First-principles data

formula  space group  theory  remark  formation energy [eV atom⁻¹]
TaNbN  P4/nmm  MACE-MPA-0 (machine-learned potential)  -  -0.74
KMgRhCl6  P312  DFT (r2SCAN)  -  -1.62
Sr2H2O2ClBr  P3m1  DFT (r2SCAN)  -  -2.30
HfIrCo4  F-43m, #216  SevenNet-l3i5 (machine-learned potential)  -  -0.31
Ta2Tl  I4/mmm  MS1  -  0.30
CaZnGe  F-43m, #216  MS1  -  -0.31
B5P3AsSb  R3m, #160  PET-MAD-S 1.6 (machine-learned potential)  -  -0.16
ordered Rb0.5K0.5HCl2  I422, #97  SevenNet-0 (machine-learned potential)  -  -1.31
La3Au3Bi2SbH3  R3, #146  SevenNet-0+D3(BJ) (machine-learned potential)  -  -0.66
ZrSn2S4Se2  Cm, #8  SCAN+rVV10  -  -0.85
Sr3VO4  P2/c, #13  WC  doubtful: it includes the strain energy of another functional's geometry  -2.43
HfNbC2  P-6m2, #187  rMS-RPBEl  -  -0.58